{"compound": "amorphous InGaZnO4 of low density (5.24 g/cm³)", "system": "O atom (bonded to 1 In and 2 Ga; 3.87 Å from the defect) at an O vacancy holding two H (charge +2; as one H on metal and a hydroxyl; the missing O was bonded to 2 In and 2 Zn; nearest metals Zn at 1.9 Å, Zn at 2.0 Å, In at 2.3 Å, In at 2.7 Å and Ga at 3.5 Å)", "method": "HSE06 on r2SCAN geometries", "remark": "such values missed their lab check; a learned potential made the glass", "quadrupole coupling C_Q of ¹⁷O [MHz]": 4.47}